Calculated properties

Calculations on the (100) face of ZnAgPO4 (I-4, No. 82) (5.1 Å film) with r²SCAN yield an EA of 4.3 eV.

With rVV10, we obtain for a sheet of Hf3ZrS2Se6 (Pm) (1 layer) an EA of 5.2 eV.

Calculations on the (11-20) surface of PbSnO3 (R-3c) (5.8 Å film) with GGA-PBEsol yield an EA of 1.8 eV.

Calculations on the (100) surface of Ga4NPAs2 (I-42m) (5.3 Å film) with HISS yield an EA of 4.3 eV.

Calculations on the (100) face of GeSi3 (P-4m2, No. 115) (5.8 Å film, hydrogen-capped) with LDA yield an EA of 3.2 eV.

Calculations on the (10-10) surface of Cd3S2Se (P63mc) (7.3 Å film) with HSE yield an EA of 4.0 eV.

With GGA-PBEsol, we obtain for the (100) face of copper iridium sulfide (CuIrS2) (C2/m, No. 12) (11.7 Å film) an EA of 3.8 eV.

Calculations on the (100) face of strontium gallium nitride (SrGaN) (P4/nmm, No. 129) (3.8 Å film) with r²SCAN yield an EA of 1.5 eV.

Calculations on the (100) face of In5N2PAs2 (Imm2, No. 44) (7.8 Å film) with mBEEF yield an EA of 4.4 eV.

Calculations on a film with its surfaces parallel to the (001) planes of potassium sodium zinc selenide (KNaZnSe2) (about 8 Å thick (on the ordered crystal's own axes)) with r²SCAN yield an EA of 2.3 eV.

With HSE, we obtain for the (100) face of magnesium mercury selenide (MgHg2Se3) (Imm2, No. 44) (6.5 Å film) an EA of 4.0 eV.

Calculations on the (001) face of sodium thorium silver selenide (Na2ThAg2Se4) (C2/m, No. 12) (6.9 Å film) with vdW-DF2 yield an EA of 2.9 eV.

Calculations on the (001) face of GeTe2 (C2/c, No. 15) (20.1 Å film) with r²SCAN yield an EA of 5.0 eV.

With HSE, we obtain for the (100) face of thallium indium fluoride (TlInF3) (I4/mmm, No. 139) (8.6 Å film) an EA of 2.7 eV.

Calculations on a 2D form of U2O4BrCl with r²SCAN yield an EA of 5.9 eV.

With HSE, we obtain for the (100) face of rubidium potassium calcium hydride (RbKCaH4) (I4mm, No. 107) (11.0 Å film) an EA of 0.7 eV.